Computed values

Q: What does DFT-HSE06 give for the point defect Zn$_\text{Al}$ in Mg$_{2}$AgAlTe$_{4}$ [I$\bar{4}$2m] (1 in 5)?
A: The theoretical maximum bandgap in the neighbourhood of the Fermi energy is 2.531 eV and the theoretical energy separation between the highest filled and lowest empty states is 0.000 eV.